Computed values

Q: What does r2SCAN on r2SCAN+rVV10 geometries give for a slab model of the tetragonal ZrO₂ (101) surface (P42/nmc, free-standing, 6 cation layers) (Nd in the cation layer nearest the surface, 2 Nd-for-Zr substitution and 1 missing O per 45 Å² cell, nothing adsorbed, axes of the 3.6 × 3.6 × 5.2 Å cell) (remark: not checked against measurements)?
A: The Nd solution energy with hexagonal Nd₂O₃ as source and monoclinic ZrO₂ as sink is -0.887 eV per Nd and the change in the vacuum level difference across the slab relative to the undoped slab (surface closer to the dopants minus surface farther away) is -0.25 eV.